Simulation summary

Hf2Zr3Se10 (C2/m, monoclinic) by DFT-PBE -> volume 22.3 Å^3/atom
Cs2Pb2Cl3I3 (Pmm2, orthorhombic), under an applied pressure of 1 GPa by DFT-PBE -> hole conductivity effective mass (directional harmonic mean) 0.242 m_e
HfWSi2 (P4/mmm, tetragonal) by DFT-PBE -> mean density of states in a window of roughly ±0.2 eV centred on E_F 0.624 states/eV per atom, average Fermi velocity 3.826 10⁵ m/s
η-Fe5Si3 by DFT-PBE -> mean density of states in a window of roughly ±0.4 eV centred on E_F 0.858 states/eV per atom, spin polarisation in the vicinity of the Fermi level -43.62 %, maximum spin magnetic moment on a single atom 1.810 μ_B; vs experiment: ordered moment = 1.05 μB (Mn5Si3 type, for Fe, one of two inequivalent Fe sites)